DFT results

TASK on r2SCAN geometries gives crystalline germanium (Fd-3m) with 2.0×10²⁰ cm⁻³ of phosphorus impurities occupying 0.463% of the lattice sites (neutral dopants in a periodic supercell, undoped r2SCAN lattice parameters, without SOC, CBM taken at L) (remark: not checked against measurements) a ratio of free-electron concentration to dopant concentration of 1. TASK on r2SCAN geometries predicts that Si3Ge (P-4m2) with As on 6.25% of the Ge sites (7.5×10²⁰ cm⁻³) (ordered alloy, periodic array of neutral dopants, at the undoped r2SCAN lattice, no spin-orbit coupling) (remark: not checked against measurements) has a ratio of free-electron concentration to dopant concentration of 1. HSE06 on r2SCAN geometries predicts that InGaZnO4 (R3m) with Zr on 25% of the Zn sites (3.1×10²¹ cm⁻³) (crystal with Ga and Zn in separate layers, periodic array of neutral dopants, at the undoped r2SCAN lattice, no spin-orbit coupling) (remark: not checked against measurements) has a ratio of free-electron concentration to dopant concentration of 2 and a calculated undoped band-gap energy Eg0 of 2.996 eV. HSE06 on r2SCAN geometries gives O-doped GaN (P63mc, 2.08% of N sites substituted, 9.2×10²⁰ cm⁻³) (periodically doped with neutral impurities, r2SCAN cell parameters from before doping, excluding SOC) (remark: not checked against measurements) a ratio of free-electron concentration to dopant concentration of 1 and a calculated undoped band-gap energy Eg0 of 3.197 eV. HSE06 on r2SCAN geometries predicts that SnO2 (P42/mnm) with F on 1.56% of the O sites (8.6×10²⁰ cm⁻³) (periodic array of neutral dopants, at the undoped r2SCAN lattice, no spin-orbit coupling) (remark: not checked against measurements) has a ratio of free-electron concentration to dopant concentration of 1 and a calculated undoped band-gap energy Eg0 of 2.827 eV. TASK on r2SCAN geometries predicts that antimony-doped SiGe (F-43m) with a dopant concentration of 8.7×10²⁰ atoms/cm³ (3.7% of the silicon replaced) (ordered alloy, neutral dopants in a periodic supercell, undoped r2SCAN lattice parameters, without SOC) (remark: not checked against measurements) has a ratio of free-electron concentration to dopant concentration of 1.